DFT results

Calculations on H loss from adsorbed Si3H8 to give SiH3SiHSiH3* and H* on the Co/Si termination of CoSi(100) after preadsorption of 3.4 CH2CHCH2/nm² (supercell area of 1.17 nm²) with harmonic transition-state theory on optB88-vdW//rev-vdW-DF2 (remark: the same calculation in rev-vdW-DF2 missed its lab check on clean surfaces' barriers; the layer rearranges into a higher form than its reference, and a lower one may exist; it may split as it lands) yield a log10 of the forward rate constant in s⁻¹ (200 °C) of 7.1, a log10 of the forward rate constant in s⁻¹ (300 °C) of 7.9 and a log10 of the forward rate constant in s⁻¹ (400 °C) of 8.5.

With harmonic transition-state theory on r2SCAN+rVV10//rev-vdW-DF2, we obtain for CH3CH2I* → CH3CHI* + H* on Rh(111) precovered with 9.9 F/nm² (supercell area of 1.01 nm²) (remark: the same calculation in rev-vdW-DF2 missed its lab check on clean surfaces' barriers; the slab's lower magnetic state isn't used) a log10 of the forward rate constant in s⁻¹ (200 °C) of 5.3, a log10 of the forward rate constant in s⁻¹ (300 °C) of 6.5 and a log10 of the forward rate constant in s⁻¹ (400 °C) of 7.4.

Calculations on the reaction C2H4* → 2 CH2* on Si-terminated PtSi(011) (axes b < a < c) precovered with 15.8 Si per nm² (supercell area of 1.58 nm²) with harmonic transition-state theory on optB88-vdW//rev-vdW-DF2 (remark: the same calculation in rev-vdW-DF2 missed its lab check on clean surfaces' barriers; the surface itself rearranges; the layer rearranges into a higher form than its reference, and a lower one may exist; the barrier may be too high, as the path starts above the reactants' lowest state; the search may have missed a lower arrangement of the layer) yield a log10 of the forward rate constant in s⁻¹ (200 °C) of -11.7, a log10 of the forward rate constant in s⁻¹ (300 °C) of -7.2 and a log10 of the forward rate constant in s⁻¹ (400 °C) of -4.0.

With harmonic transition-state theory on optB88-vdW//rev-vdW-DF2, we obtain for the reaction NiCp(NO)* → Ni(Cp)* + NO* on Al/Ni-terminated NiAl(110) precovered with 3.0 (Cp) per nm² (supercell area of 1.64 nm²) (remark: the same calculation in rev-vdW-DF2 missed its lab check on clean surfaces' barriers; may be too fast, as any rise to the separated fragments isn't counted) a log10 of the forward rate constant in s⁻¹ (200 °C) of 4.1, a log10 of the forward rate constant in s⁻¹ (300 °C) of 5.6 and a log10 of the forward rate constant in s⁻¹ (400 °C) of 6.8.

With harmonic transition-state theory on r2SCAN+rVV10//rev-vdW-DF2, we obtain for the reaction SiH4* + I* → SiH3* + HI* on Si/Ti-terminated Ti5Si3(0001) (remark: the same calculation in rev-vdW-DF2 missed its lab check on barriers; run without spin, with rev-vdW-DF2's change with spin added; the program warned about an electronic state; a much lower path may exist; the path's real top is probably higher; only an estimate, as no saddle converged) a log10 of the forward rate constant in s⁻¹ (200 °C, per site at unit coverages) of -21.7, a log10 of the forward rate constant in s⁻¹ (300 °C, per site at unit coverages) of -15.4, a log10 of the forward rate constant in s⁻¹ (400 °C, per site at unit coverages) of -11.1 and a log10 of the backward rate constant in s⁻¹ (300 °C, per site at unit coverages) of 6.3.

With harmonic transition-state theory on optB88-vdW//rev-vdW-DF2, we obtain for the decomposition of CH3CH(CH3)OH* into CH3CH(CH3)O* and H* over Ir(111) with MeCp preadsorbed at 1.9 × 10¹⁴ cm⁻² (supercell area of 1.61 nm²) (remark: the same calculation in rev-vdW-DF2 missed its lab check on clean surfaces' barriers; may be too fast, as any rise to the separated fragments isn't counted) a log10 of the forward rate constant in s⁻¹ (200 °C) of 6.9, a log10 of the forward rate constant in s⁻¹ (300 °C) of 7.7 and a log10 of the forward rate constant in s⁻¹ (400 °C) of 8.3.

Calculations on Ru(CO)4* → Ru(CO)3* + CO* on Al-terminated RuAl(100) with 7.4 CO nm⁻² preadsorbed (supercell area of 1.07 nm²) with harmonic transition-state theory on optB88-vdW//rev-vdW-DF2 (remark: the same calculation in rev-vdW-DF2 missed its lab check on clean surfaces' barriers; an adsorbed state may be short-lived; may be too fast, as any rise to the separated fragments isn't counted) yield a log10 of the forward rate constant in s⁻¹ (200 °C) of 11.4, a log10 of the forward rate constant in s⁻¹ (300 °C) of 11.7 and a log10 of the forward rate constant in s⁻¹ (400 °C) of 11.8.

Calculations on the reaction TiCpCl3* + H* → TiCl3* + CpH* on Si-terminated C54-TiSi2(111) precovered with 13.9 H per nm² (supercell area of 1.36 nm²) with harmonic transition-state theory on rev-vdW-DF2 (remark: this method missed its lab check on clean surfaces' barriers; the surface itself rearranges; the barrier may be too high, as the path starts above the reactants' lowest state; the layer rearranges into a higher form than its reference, and a lower one may exist; may include a further rebuilding of the surface; only an estimate, as no saddle converged; may be too fast, as any rise to the separated fragments isn't counted; further bonds break past the saddle) yield a log10 of the forward rate constant in s⁻¹ (200 °C, per site at unit coverages) of -27.3, a log10 of the forward rate constant in s⁻¹ (300 °C, per site at unit coverages) of -20.3 and a log10 of the forward rate constant in s⁻¹ (400 °C, per site at unit coverages) of -15.4.

With harmonic transition-state theory on optB88-vdW//rev-vdW-DF2, we obtain for the reaction Ru(C6H6)(chd)* → Ru(C6H6)* + chd* on Ru(10-15) precovered with 5.9 NH per nm² (1.69 nm² cell, chd: 1,3-cyclohexadiene) (remark: the same calculation in rev-vdW-DF2 missed its lab check on clean surfaces' barriers; the layer rearranges into a higher form than its reference, and a lower one may exist; the barrier may be far too high, as the path may not begin at the reactant's lowest pose; the search may have missed a lower arrangement of the layer; DFT didn't follow the whole path; may be too fast, as any rise to the separated fragments isn't counted) a log10 of the forward rate constant in s⁻¹ (200 °C) of 1.5, a log10 of the forward rate constant in s⁻¹ (300 °C) of 3.4 and a log10 of the forward rate constant in s⁻¹ (400 °C) of 4.8.

With harmonic transition-state theory on optB88-vdW//rev-vdW-DF2, we obtain for the bond-breaking step that turns adsorbed CH3CNHCH into adsorbed CH3CNCH plus hydrogen adatom on Co/Si-terminated CoSi2(110) (remark: the same calculation in rev-vdW-DF2 missed its lab check on barriers) a log10 of the forward rate constant in s⁻¹ (200 °C) of 1.6, a log10 of the forward rate constant in s⁻¹ (300 °C) of 3.7, a log10 of the forward rate constant in s⁻¹ (400 °C) of 5.2 and a log10 of the backward rate constant in s⁻¹ (300 °C, per site at unit coverages) of 2.9.

Calculations on the reaction Al(C2H5)(Cp)* → Al(Cp)* + C2H5* on Al/Co-terminated CoAl(110) with harmonic transition-state theory on r2SCAN+rVV10//rev-vdW-DF2 (remark: the same calculation in rev-vdW-DF2 missed its lab check on barriers; an adsorbate's ring lies on the surface, and has nearly left its metal; the slab's lower magnetic state isn't used) yield a log10 of the forward rate constant in s⁻¹ (200 °C) of 0.6, a log10 of the forward rate constant in s⁻¹ (300 °C) of 2.5 and a log10 of the forward rate constant in s⁻¹ (400 °C) of 3.9.

Calculations on SiHBr2* → SiBr2* + H* on W(110) with harmonic transition-state theory on optB88-vdW//rev-vdW-DF2 (remark: the same calculation in rev-vdW-DF2 missed its lab check on barriers; a reactant or product has no intact minimum; further bonds break past the saddle) yield a log10 of the forward rate constant in s⁻¹ (200 °C) of 12.5, a log10 of the forward rate constant in s⁻¹ (300 °C) of 12.7 and a log10 of the forward rate constant in s⁻¹ (400 °C) of 12.8.

Calculations on the decomposition of Si2H6* to SiH3SiH2* + H* over silicon-terminated tetragonal WSi2(112) with preadsorbed fluorine (16.9 atoms/nm²) (supercell area of 1.24 nm²) with harmonic transition-state theory on rev-vdW-DF2 (remark: this method missed its lab check on clean surfaces' barriers; the surface itself rearranges; the layer rearranges into a lower form than its reference; the layer has a lower arrangement that the search missed; counts from the reactant's rearranged layer; the top may be too high, as its layer is in a higher form than the reactant's; may include a further rebuilding of the surface) yield a log10 of the forward rate constant in s⁻¹ (200 °C) of -5.0, a log10 of the forward rate constant in s⁻¹ (300 °C) of -2.1, a log10 of the forward rate constant in s⁻¹ (400 °C) of 0.0 and a log10 of the backward rate constant in s⁻¹ (300 °C, per site at unit coverages) of 3.1.

Calculations on the reaction Ni(CH2CHCH2)(Cp)* → Ni(cyclo[CCHCHCHCH])(CH2CHCH2)* + H* on Si-terminated NiSi2(111) precovered with 5.2 CH2CHCH2 per nm² (1.15 nm² cell) with harmonic transition-state theory on r2SCAN+rVV10//rev-vdW-DF2 (remark: the same calculation in rev-vdW-DF2 missed its lab check on clean surfaces' barriers; the surface itself rearranges; the layer rearranges into a lower form than its reference; the layer has a lower arrangement that the search missed; the saddle has no imaginary mode on a rigid slab; counts from the reactant's rearranged layer; the search may have missed a lower arrangement of the layer; a lower path may have been missed; may be too fast, as any rise to the separated fragments isn't counted) yield a log10 of the forward rate constant in s⁻¹ (200 °C) of -14.7, a log10 of the forward rate constant in s⁻¹ (300 °C) of -10.0 and a log10 of the forward rate constant in s⁻¹ (400 °C) of -6.8.

Calculations on the reaction Hf(cyclo[CCHCHCHCH])(NH)* → Hf(cyclo[CCHCHCHCH])* + NH* on Hf/N-terminated HfN(100) with harmonic transition-state theory on r2SCAN+rVV10//rev-vdW-DF2 (remark: the same calculation in rev-vdW-DF2 missed its lab check on barriers) yield a log10 of the forward rate constant in s⁻¹ (200 °C) of -11.6, a log10 of the forward rate constant in s⁻¹ (300 °C) of -7.4, a log10 of the forward rate constant in s⁻¹ (400 °C) of -4.5 and a log10 of the backward rate constant in s⁻¹ (300 °C, per site at unit coverages) of 9.5.

With harmonic transition-state theory on rev-vdW-DF2, we obtain for the surface reaction SiH3Cl* → SiH2Cl* + H* over IrSi(011), Si-terminated, axes b < a < c, with a preadsorbed F density of 10.2 per nm² (supercell area of 1.57 nm²) (remark: this method missed its lab check on clean surfaces' barriers; the surface itself rearranges; the layer rearranges into a lower form than its reference; an adsorbed state may be short-lived; it may split as it lands; the layer has a lower arrangement that the search missed; the saddle has no imaginary mode on a rigid slab; counts from the reactant's rearranged layer; the top may be too high, as its layer is in a higher form than the reactant's; the search may have missed a lower arrangement of the layer; may include a further rebuilding of the surface; DFT didn't follow the whole path; may be too fast, as any rise to the separated fragments isn't counted) a log10 of the forward rate constant in s⁻¹ (200 °C) of 9.3, a log10 of the forward rate constant in s⁻¹ (300 °C) of 9.8 and a log10 of the forward rate constant in s⁻¹ (400 °C) of 10.1.

With harmonic transition-state theory on RPBE//rev-vdW-DF2, we obtain for AlH(CH3)2(ad) → Al(CH3)2(ad) + H(ad) on Al/Sc-terminated Al3Sc(111) precovered with 10.3 × 10¹⁴ Sc atoms/cm² (supercell area of 1.16 nm²) (remark: the program warned about an electronic state; it may split as it lands) a log10 of the forward rate constant in s⁻¹ (200 °C) of 10.6, a log10 of the forward rate constant in s⁻¹ (300 °C) of 11.1 and a log10 of the forward rate constant in s⁻¹ (400 °C) of 11.5.

With harmonic transition-state theory on RPBE//rev-vdW-DF2, we obtain for the splitting of adsorbed SiClI into adsorbed SiI and one chlorine adatom on the silicon-terminated (210) face of HfSi (axis lengths b < c < a) a log10 of the forward rate constant in s⁻¹ (200 °C) of 11.5, a log10 of the forward rate constant in s⁻¹ (300 °C) of 11.7, a log10 of the forward rate constant in s⁻¹ (400 °C) of 11.9 and a log10 of the backward rate constant in s⁻¹ (300 °C, per site at unit coverages) of 8.3.

Calculations on the reaction Al(dmap)Cl* → AlCl* + dmap* on Al/Cu-terminated θ-CuAl2(101) (dmap: 1-dimethylamino-2-propoxide) with harmonic transition-state theory on RPBE//rev-vdW-DF2 yield a log10 of the forward rate constant in s⁻¹ (200 °C) of 2.5, a log10 of the forward rate constant in s⁻¹ (300 °C) of 4.5, a log10 of the forward rate constant in s⁻¹ (400 °C) of 5.8 and a log10 of the backward rate constant in s⁻¹ (300 °C, per site at unit coverages) of 9.3.

With harmonic transition-state theory on rev-vdW-DF2, we obtain for CH3CH2OH* dissociation to CH3CHOH* and H* on the Mo(110) surface at a Cp precoverage of 2.3 nm⁻² (supercell area of 1.75 nm²) (remark: this method missed its lab check on clean surfaces' barriers) a log10 of the forward rate constant in s⁻¹ (200 °C) of 5.1, a log10 of the forward rate constant in s⁻¹ (300 °C) of 6.3, a log10 of the forward rate constant in s⁻¹ (400 °C) of 7.2 and a log10 of the backward rate constant in s⁻¹ (300 °C, per site at unit coverages) of 1.9.

With harmonic transition-state theory on r2SCAN+rVV10//rev-vdW-DF2, we obtain for the reaction Al(CH3CH(CH2)CH3)2* + ZrI4* → Al(CH3CH(CH2)CH3)2I* + ZrI3* on Al-terminated D023-ZrAl3(110) (remark: the same calculation in rev-vdW-DF2 missed its lab check on barriers; close to its periodic image, so may depend on the cell's size) a log10 of the forward rate constant in s⁻¹ (200 °C, per site at unit coverages) of 5.3, a log10 of the forward rate constant in s⁻¹ (300 °C, per site at unit coverages) of 6.6, a log10 of the forward rate constant in s⁻¹ (400 °C, per site at unit coverages) of 7.5 and a log10 of the backward rate constant in s⁻¹ (300 °C, per site at unit coverages) of 10.4.

With harmonic transition-state theory on r2SCAN+rVV10//rev-vdW-DF2, we obtain for the reaction HCl* + O* → OH* + Cl* on Al/Cu-terminated η2-CuAl(001) (axes b < c < a) (remark: the same calculation in rev-vdW-DF2 missed its lab check on barriers) a log10 of the forward rate constant in s⁻¹ (200 °C, per site at unit coverages) of 11.9, a log10 of the forward rate constant in s⁻¹ (300 °C, per site at unit coverages) of 12.1, a log10 of the forward rate constant in s⁻¹ (400 °C, per site at unit coverages) of 12.2 and a log10 of the backward rate constant in s⁻¹ (300 °C, per site at unit coverages) of -2.1.

Calculations on cleavage of TaF5* into TaF4* + F* on a TaSi2(10-12) slab terminated by Si and pre-covered by 6.5 CH3 per nm² (supercell area of 1.53 nm²) with harmonic transition-state theory on optB88-vdW//rev-vdW-DF2 (remark: the same calculation in rev-vdW-DF2 missed its lab check on clean surfaces' barriers; the surface itself rearranges; the layer rearranges into a higher form than its reference, and a lower one may exist; getting through the layer probably has a higher barrier; may be too fast, as any rise to the separated fragments isn't counted) yield a log10 of the forward rate constant in s⁻¹ (200 °C) of 5.0, a log10 of the forward rate constant in s⁻¹ (300 °C) of 6.1, a log10 of the forward rate constant in s⁻¹ (400 °C) of 6.9 and a log10 of the reaction probability per collision from the gas (300 °C, if the layer doesn't block it) of -5.4.

With harmonic transition-state theory on r2SCAN+rVV10//rev-vdW-DF2, we obtain for Cl loss from NbCl5* to give NbCl4* and Cl* on the Si-terminated (10-12) facet of NbSi2 already carrying 5.2 I adatoms per nm² (supercell area of 1.53 nm²) (remark: the same calculation in rev-vdW-DF2 missed its lab check on clean surfaces' barriers; only an estimate, as no saddle converged; may be too fast, as any rise to the separated fragments isn't counted) a log10 of the forward rate constant in s⁻¹ (200 °C) of 8.9, a log10 of the forward rate constant in s⁻¹ (300 °C) of 9.4 and a log10 of the forward rate constant in s⁻¹ (400 °C) of 9.7.